## 2H-WS2 (space group P63/mmc)
r2SCAN+D3(BJ) results
unit-cell parameter a: 3.169 Å
lattice parameter c: 12.39 Å
density ρ: 7.640 g cm⁻³
average nearest-neighbor distance: 2.405 Å
distance from sulfur to the closest atom in its first coordination shell: 2.405 Å
longest S bond length in the first coordination shell: 2.405 Å
experiment: a = 3.155, c = 12.35 Å (hexagonal), density 7.5 g/cm³ (C7)

## CdZnGe$_2$SbP$_3$ (space group P1), at 8 GPa
r2SCAN results
unit-cell parameter a: 5.545 Å
b lattice parameter: 5.623 Å
lattice parameter c: 6.632 Å
density ρ: 5.300 g cm⁻³
average nearest-neighbor distance: 2.336 Å
average Ge-site bond length (4 nearest neighbors): 2.353 Å

## ZnSiN$_2$ (zinc silicon nitride) (space group R$\bar{3}$m), +2.4% uniaxial strain along [0001]
PBEsol results
unit-cell parameter a: 2.812 Å
lattice parameter c: 15.26 Å
density ρ: 5.793 g cm⁻³
average nearest-neighbor distance: 1.995 Å
distance from silicon to the closest atom in its first coordination shell: 1.918 Å
longest Si bond length in the first coordination shell: 1.918 Å

## SnSi2 (space group Imma)
r2SCAN results
unit-cell parameter a: 4.055 Å
b lattice parameter: 12.34 Å
lattice parameter c: 5.822 Å
density ρ: 3.986 g cm⁻³
average nearest-neighbor distance: 2.436 Å
distance from tin to the closest atom in its first coordination shell: 2.596 Å